DFT results

When an N atom (bonded to 2 C and Ta, and to Zr of the surface; one of 2 alike) of intact adsorbed Ta(NMe2)5 on clean (1̄11)-oriented monoclinic ZrO₂ surface (coverage 0.75 per nm²) is calculated with r2SCAN on r2SCAN+rVV10 geometries (remark: partly dissociated, with a bond stretched by over 18%), the ground-state partial charge on N from Bader analysis is -1.26 e, the Bader charge of N with the core hole (hole charge included) is -1.19 e, the core-hole-induced increase in the adsorbate's Bader electron count (overestimates CT) is 0.20 and the full span of initial-state N 1s XPS shifts within the set of like atoms (highest − lowest) is 0.17 eV. When a C dangling bond (backed by three Si, a C adatom on the hollow site) with added H near the interface of SiO2 on the polar faces of 4H-SiC (model 3) (0.4 Å into the amorphous SiO2 from interface 1, the Si face, (0001), of 4H-SiC against SiO2) is calculated with r2SCAN (remark: one site in one model; shallow levels aren't counted; a lower structure may be missing), the stable net charge throughout the forbidden gap of the 4H polytype of SiC is 0.00 e. We ran optB88-vdW//rev-vdW-DF2 on HCl* → Cl* + H* on Cl-precovered Ru(0001) (6.9 Cl atoms/nm²) (1.02 nm² cell) (remark: the same calculation in rev-vdW-DF2 missed its lab check on clean surfaces' barriers; the saddle is mainly another motion than the bond's breaking) and found that its activation barrier for the back reaction starting from separately adsorbed products is 0.95 eV. We ran LAK on r2SCAN geometries on an In atom (bonded to 6 O at 2.10 to 2.30 Å) in amorphous indium gallium zinc oxide with an atomic ratio of In:Ga:Zn = 2:1:3 (defect-free, quenched sample 6) (remark: such values missed their lab check, which had only other elements; a learned potential made the glass) and found that its ¹¹⁵In quadrupole coupling C_Q (eQV_zz/h) is -100 MHz. When a defect pair of Al replacing La and Zr replacing La in hexagonal La₂O₃ (charge 0, spin 1/2, about Cs symmetry, nucleus: La with 7 O at 2.39 to 2.74 Å, 3.54 Å from the atom with the most spin, mean of 2 alike) is calculated with HSE06 (remark: this charge is never the stable one), the Voronoi atomic spin population ρ is 0.043 electrons, the l = 1 component of the spin population in the atom's PAW sphere is 0.002 electrons, the atomic d spin population ρ_d (PAW sphere) is 0.015 electrons and the f-electron spin density integrated over the atomic PAW sphere is 0.005 electrons. When a Ga atom (neighbours O at 1.82, 1.86 and 1.87 Å; nearest metal Ga at 2.80 Å; 1.78 Å from the defect) at an O vacancy with one H 3.6 Å away (charge 0; as H on metal; the missing O was bonded to 2 Ga and 1 Zn; the metals nearest to the vacant site are Ga at 1.6 Å, Ga at 1.8 Å, Zn at 2.1 Å, Ga at 3.2 Å and Ga at 3.3 Å) in gallium zinc oxide (amorphous, 2 Ga per 1 Zn) is calculated with HSE06 on r2SCAN geometries (remark: not checked against measurements; a learned potential made the glass; this method's Ga and In couplings were 30 to 70% too small in two measured radicals; the isotropic part lacks core polarization; this form is never the stable one in HSE06), the a_iso for ⁶⁹Ga is 805 MHz, the ⁶⁹Ga principal hyperfine coupling (smallest in magnitude) is 750 MHz, the intermediate-magnitude principal value of the ⁶⁹Ga hyperfine tensor is 751 MHz and the principal ⁶⁹Ga hyperfine coupling constant of largest magnitude is 913 MHz. We ran r2SCAN on an O atom (neighbours In at 2.09 Å (which has 6 O), In at 2.09 Å (6 O), In at 2.11 Å (5 O); 3.87 Å from the defect) at an O vacancy holding one H (charge -1; as H on metal; the missing O was bonded to 3 In; nearest metals In at 1.7 Å, In at 1.9 Å, In at 2.2 Å, In at 3.3 Å and In at 3.7 Å) in am-In₂O₃ (remark: not checked against measurements; a learned potential made the glass; the structure isn't a minimum in HSE06; it may ionize in a larger cell; metals trap two of the electrons, and in HSE06 such forms are almost never as stable as charge +1; without the cell's charged background, about 0.2 eV higher per unit of positive charge; with the core hole its sign may differ) and found that its initial-state O 1s core-level shift (CLS) from the mean O binding energy in the defect-free film is -0.52 eV and its initial-state O 1s core-level binding energy shift relative to the same atom in the defect-free structure is -0.48 eV. We ran r2SCAN molecular dynamics on the Ga primary knock-on atom (PKA) in GaSb (space group F4̄3m) (bonded to 4 Sb, 144-atom cell at 0 K, kicked along [0.34 0.92 -1], 49° from pointing at a bonded neighbour, on a line that passes 1.1 Å from the Ga atom 4.2 Å ahead, one trajectory after a recoil of 6.91 eV) and found that its distance between the recoiling atom and its original site 5.19 fs into the recoil is 0.23 Å, its distance between the recoiling atom and its original site 7.79 fs into the recoil is 0.34 Å, its distance between the recoiling atom and its original site 13.14 fs into the recoil is 0.56 Å, its distance between the recoiling atom and its original site 18.74 fs into the recoil is 0.78 Å, its distance between the recoiling atom and its original site 27.8 fs into the recoil is 1.11 Å and its distance between the recoiling atom and its original site 40.91 fs into the recoil is 1.54 Å.